Calculated properties

Formula, Symmetry, Theory, Result
Mg1 Pd5 Pt6, #71, DFT-r2SCAN, ε′(633 nm) -20; imaginary relative permittivity (2nk) at 633 nm 21
TaNi2Ir, Amm2, DFT-r2SCAN, mean net atomic charge of Ta from Bader analysis 1.55 e; mean net atomic charge of Ni from Bader analysis -0.26 e; mean net atomic charge of Ir from Bader analysis -1.04 e
BaCr2S4, Pmmn, r2SCAN shifted to the HSE06 gap, na(589 nm) 2.98; refractive index along the b axis at 589 nm 2.76; refractive index for 589 nm light polarised parallel to the c-axis 3.00
Ir1 Mo1 Rh1 V1, #47, DFT-r2SCAN, lightness (L*) 85; CIELAB a* -1; CIELAB b* 0.00; CIELAB chroma C* 1
InGaSeS, P-3m1, r2SCAN+rVV10, E_form -0.67 eV atom⁻¹
Ba3 Ga2 In2, #71, DFT-r2SCAN, 5p-projected electron count per Ba site in the occupied bands 6.0; band center ε_5p − EF of occupied Ba states -14.06 eV; 5s-projected electron count per In site in the occupied bands 1.4; band center ε_5s − EF of occupied In states -5.07 eV; 5p-projected electron count per In site in the occupied bands 2.8; band center ε_5p − EF of occupied In states -1.31 eV
Fr2 O7 Pu2, #12, r2SCAN+U, net magnetization 0.00 μ_B/atom
Ag1 In1 O8 S2, #148, DFT-r2SCAN, "hole effective mass mh* in the (001) plane 6.1 m0; m*h,∥c 31 m0"